DFT results

formula & space group & case & method & remark & surface energy σ [J/m2] \\
\hline
VMo2 & I4/mmm & (001) surface, 9.2 Å film & r²SCAN & - & 3.84 \\
BaPtAl2 & Cmcm & (001) surface, 3.7 Å film & HSE12s & doubtful: it includes the strain energy of another functional's geometry & 1.06 \\
CaY2Ag6 & P6/mmm & (10-10) surface, 21.0 Å film & LDA & doubtful: it includes the strain energy of another functional's geometry & 1.39 \\
Cr2InCl6 & P-31m & (11-20) surface, 9.3 Å film & LDA & doubtful: it includes the strain energy of another functional's geometry & 0.31 \\
ZrAuGa & P-6m2 & (11-20) surface, 4.3 Å film & r²SCAN & - & 1.61 \\
CoTi2Ge2 & P4/mbm & (100) surface, 12.1 Å film & HSE06 & doubtful: it includes the strain energy of another functional's geometry & 1.91 \\
Ga2AlP3 & C2 & (100) surface, 11.6 Å film & PET-OMat-S (machine-learned potential) & - & 0.84 \\
Y3Ni2Si2 & Immm & (100) surface, 10.0 Å film & r²SCAN+rVV10 & - & 1.77 \\
La4As2TeS & Imma & (110) surface, 9.2 Å film & PBEsol & - & 0.58 \\
RuRh2Ga3 & P4/mmm & (110) surface, 8.5 Å film & HISS & doubtful: it includes the strain energy of another functional's geometry & 1.94 \\
Zr2O & P42/mnm & (001) surface, 4.9 Å film & r²SCAN+D3(BJ)-ATM & - & 2.00 \\
Sc3RuAg2 & P4/mmm & (110) surface, 9.2 Å film & PBEsol & - & 1.49 \\
Ta8Co & I4/mmm & (110) surface, 20.3 Å film & HSE06 & doubtful: it includes the strain energy of another functional's geometry & 2.74 \\
NiPt & P3m1 & (11-20) surface, 6.7 Å film & PET-OMat-S (machine-learned potential) & - & 2.22 \\
Fe2Ir3 & R-3m & (10-11) surface, 6.9 Å film & r²SCAN & - & 2.71 \\
Sr4ZnIn3 & P4/mmm & (110) surface, 11.1 Å film & r²SCAN & - & 0.51 \\
Ni3Ge2 & R-3m & (0001) surface, 12.2 Å film & HISS & doubtful: it includes the strain energy of another functional's geometry & 1.56 \\
Pd5Au & C2/m & (010) surface, 4.1 Å film & r²SCAN & - & 1.76 \\
PbMn2Cl6 & P-31m & (10-11) surface, 12.4 Å film & PET-OMat-S (machine-learned potential) & - & 0.13 \\
MoMn2Al & P4/mmm & (110) surface, 8.3 Å film & PET-OMat-S (machine-learned potential) & - & 2.23 \\
Ba2CrO3F & P4/nmm & (100) surface, 9.8 Å film & PBEsol & - & 0.85 \\
SrAu2Ge2 & P4/nmm & (110) surface, 6.7 Å film & r²SCAN+SOC & doubtful: it includes the strain energy of another functional's geometry & 0.86 \\
PdNi2Al3 & P4/mmm & (101) surface, 13.8 Å film & MACE-MPA-0 (machine-learned potential) & - & 1.90 \\
K2BC3N3 & Fdd2 & (010) surface, 6.6 Å film & LDA & doubtful: it includes the strain energy of another functional's geometry & 0.26 \\